{"compound": "ZrPd3Au2", "space_group": "Cmmm", "system": "-1% biaxial strain in the (001) plane", "method": "HSE", "lowest optical phonon at the zone centre (negative if imaginary) [cm⁻¹]": 83.30}
{"compound": "ReB2", "space_group": "P63/mmc", "method": "OFR2", "volume [Å³ per atom]": 8.9}
{"compound": "TiRuCoGa", "space_group": "F-43m", "method": "HSE", "lowest optical phonon at the zone centre (negative if imaginary) [cm⁻¹]": 231.9}
{"compound": "NaHS", "space_group": "I4/m", "system": "-1.2% biaxial strain in the (001) plane", "method": "PBE0", "calculated band gap [eV]": 4.68}